{"formula": "H-terminated Si(100)-(2×1), one H per dimer atom, after substituting I for 1.7 H per nm²", "case": "reaction H(surface) + 1/2 I2(g) → I(surface) + 1/2 H2(g), in-plane supercell area: 1.18 nm2", "xc": "HSE06//r2SCAN+rVV10", "remark": "r2SCAN+rVV10 missed its lab check on metals", "average ΔE of reaction over the coverage range from zero to the present coverage [eV]": -0.80}